CsHPO3F (space group #2) was studied in r2SCAN, where its energy above hull (E_hull) equals 0.0 meV/atom, its cohesive energy equals 4.55 eV/atom and its mass density equals 3.38 g/cm³.